Computed values

| Compound | Symmetry | Case | Method | Remark | Result |
|---|---|---|---|---|---|
| normal spinel magnesium aluminate | - | Ru_Mg defect, growth conditions chosen to minimise the dopant's formation energy, chemical potentials of 0 eV (Ru) and -4.45 eV (Mg) referenced to the elements | r2SCAN with HSE06 band edges | the defect may not keep this charge in a larger cell; an unsure finite-size correction; not checked against measurements | energy of formation for net charge -3 with the electron chemical potential at the VBM 23.22 eV |
| ordered In0.75Al0.25As | P-43m | Nb_Al defect, atomically ordered alloy, growth limit most favourable to defect formation, niobium and aluminum chemical potentials of -0.91 and -0.49 eV, respectively, measured from the elements | r2SCAN+rVV10 with HSE06 band edges | not checked against measurements | energy of formation for net charge +2 with the electron chemical potential at the VBM 1.37 eV; energy of formation for net charge +1 with the electron chemical potential at the VBM 1.67 eV; energy of formation for net charge 0 with the electron chemical potential at the VBM 2.24 eV; energy of formation for net charge -1 with the electron chemical potential at the VBM 4.07 eV; formation energy with the Fermi level at midgap 2.19 eV |
| bixbyite scandia | - | Rh_Sc defect, substitutional 8a site bonded to 6 O, mean bond length at the site 2.12 Å, atoms exchanged with the pure elemental phases | hybrid DFT (HSE06) | a hybrid suits this metal reservoir poorly; not checked against measurements | energy of formation for net charge -1 with the electron chemical potential at the VBM 11.29 eV; energy of formation for net charge -2 with the electron chemical potential at the VBM 15.70 eV; energy of formation for net charge -4 with the electron chemical potential at the VBM 26.52 eV |
| ordered AlSb0.75As0.25 | P-43m | Si_Al defect, atomically ordered alloy, growth limit most favourable to defect formation, silicon and aluminum chemical potentials of 0 and -0.48 eV, respectively, measured from the elements | r2SCAN+rVV10 with HSE06 band edges + a hydrogenic model with r2SCAN's band mass | not checked against measurements | energy of formation for net charge 0 with the electron chemical potential at the VBM 1.40 eV |
| luzonite-type Ga0.75Al0.25As | - | Ge_Ga defect, atomically ordered alloy, growth limit most favourable to defect formation, germanium and gallium chemical potentials of -0.05 and -0.83 eV, respectively, measured from the elements | r2SCAN with HSE06 band edges | not checked against measurements | energy of formation for net charge +1 with the electron chemical potential at the VBM -0.43 eV; energy of formation for net charge -1 with the electron chemical potential at the VBM 2.92 eV; formation energy with the Fermi level at midgap 0.40 eV |
| ordered inverse spinel zinc orthostannate | P4122 | As_O defect, 8d site bonded to 3 Zn and 1 Sn atoms, mean bond distance 2.04 Å, synthesis conditions minimizing the defect formation energy, μ_As = μ_As(element) + (0 eV), μ_O = μ_O(element) + (-2.62 eV) | r2SCAN with HSE06 band edges | a lower state may be missing; an unsure finite-size correction; not checked against measurements | energy of formation for net charge +7 with the electron chemical potential at the VBM -5.83 eV; energy of formation for net charge +5 with the electron chemical potential at the VBM -5.96 eV |
| ordered ZnSe0.25S0.75 | P-43m | B_i defect, alloy with ordered site occupancies, growth conditions best suited to forming the defect, μ_B − μ_B(elemental) = -0.04 eV | r2SCAN with HSE06 band edges | a lower state may be missing; an unsure finite-size correction; not checked against measurements | energy of formation for net charge +3 with the electron chemical potential at the VBM 0.23 eV |
| cubic boron nitride | - | Rh_B defect, growth conditions chosen to minimise the dopant's formation energy, chemical potentials of 0 eV (Rh) and -1.6 eV (B) referenced to the elements | r2SCAN with HSE06 band edges | not converged with the cell's size; not checked against measurements | energy of formation for net charge +1 with the electron chemical potential at the VBM 7.17 eV; energy of formation for net charge 0 with the electron chemical potential at the VBM 9.79 eV; energy of formation for net charge -1 with the electron chemical potential at the VBM 13.38 eV; energy of formation for net charge -2 with the electron chemical potential at the VBM 18.94 eV; formation energy with the Fermi level at midgap 9.79 eV |
| wurtzite CdS | P63mc | Pt on Cd's site, in the growth that favours it most, with chemical potentials relative to the elements of -0.74 eV for Pt and -1.28 eV for Cd | r2SCAN+rVV10 with HSE06 band edges | not checked against measurements | energy of formation for net charge +2 with the electron chemical potential at the VBM 1.62 eV; energy of formation for net charge +1 with the electron chemical potential at the VBM 1.61 eV; energy of formation for net charge 0 with the electron chemical potential at the VBM 2.49 eV; energy of formation for net charge -1 with the electron chemical potential at the VBM 4.22 eV; energy of formation for net charge -2 with the electron chemical potential at the VBM 6.47 eV; formation energy with the Fermi level at midgap 2.49 eV |
| MgZn3Se4 | P-43m | interstitial Cu, an ordered alloy, in the growth that favours it most, with chemical potentials relative to the elements of 0 eV for Cu | r2SCAN with HSE06 band edges + a hydrogenic model with r2SCAN's band mass | a lower state may be missing; not checked against measurements | energy of formation for net charge 0 with the electron chemical potential at the VBM 2.43 eV |
| As2Se3 | C2/m | B on Se's site, on the 4i site with 3 As neighbours at a mean 2.64 Å, in the growth that favours it most, with chemical potentials relative to the elements of -0.27 eV for B and -0.2 eV for Se | r2SCAN+rVV10 with HSE06 band edges | a lower state may be missing; not checked against measurements | energy of formation for net charge +3 with the electron chemical potential at the VBM 0.70 eV; energy of formation for net charge +2 with the electron chemical potential at the VBM 1.47 eV; energy of formation for net charge +1 with the electron chemical potential at the VBM 1.24 eV; energy of formation for net charge -3 with the electron chemical potential at the VBM 4.12 eV; formation energy with the Fermi level at midgap 1.77 eV |
| polar orthorhombic zirconium dioxide | - | Rh_Zr defect, using elemental reference phases for the atomic chemical potentials | hybrid DFT (HSE06) | an unsure finite-size correction; a hybrid suits this metal reservoir poorly; not checked against measurements | energy of formation for net charge -5 with the electron chemical potential at the VBM 28.76 eV |